DFT results

compound; case; theory; remark; quadrupole coupling eQVzz/h of ¹⁷O [MHz]
monoclinic HfO₂; (Lu_Hf + Ti_Hf) complex, charge 0, spin 1/2, about C1 symmetry, nucleus: O with 1 Ti at 1.82 Å, 1 Hf at 2.19 Å and 1 Lu at 2.24 Å, 2.58 Å from the atom with the most spin; r2SCAN on HSE06 geometries; the sign means little, as η is near 1; -2.15